Computed values

2H-AlN, Hf<sub>Al</sub>-O<sub>N</sub> pair, Cs geometry, charge q = 0 | PBEsol at r²SCAN's lattice | ⟨d(O–Al)⟩ over 2 Al neighbors of the defect O 1.796 Å